## WMoO6 (P4mm), (001) in-plane biaxial strain of -0.8%
PET-OMat-S (machine-learned potential) results
remark: without LO-TO splitting
highest-frequency Γ mode without LO–TO splitting: 994 cm⁻¹

## Pb3SnTe4 (P4/mmm), +2.4% biaxial strain in the (001) plane
PET-OMAD-S (machine-learned potential) results
volume: 34 Å³/atom

## GeGaSbTe4, 2D form, both in-plane lattice constants changed by +1.2%
rSCAN results
theoretical lowest direct band-gap energy E_dir: 0.558 eV

## Ta2NbC3 (P-6m2), uniaxial strain ∥ [0001]: -3%
r2SCAN+rVV10 results
DOS within ~0.4 eV of EF: 0.386 states/eV per atom